Computed values

potarite (PdHg) (P4/mmm)
functional: PET-OMat-S (machine-learned potential)
frequency of the lowest Γ-point optical mode (negative values denote imaginary frequencies): 112.8 cm⁻¹

Nb1 Si2 Zr1 (P2_1/m)
functional: PET-OMat-S (machine-learned potential)
frequency of the lowest Γ-point optical mode (negative values denote imaginary frequencies): 147.1 cm⁻¹

Cu3Au-type TiPt3, -1.2% biaxial strain in the (001) plane
functional: r²SCAN
frequency of the lowest Γ-point optical mode (negative values denote imaginary frequencies): 95.13 cm⁻¹

wurtzite ZnO (P63mc), +1.5% uniaxial strain along [11-20]
functional: Tersoff (force field)
frequency of the lowest Γ-point optical mode (negative values denote imaginary frequencies): 135.6 cm⁻¹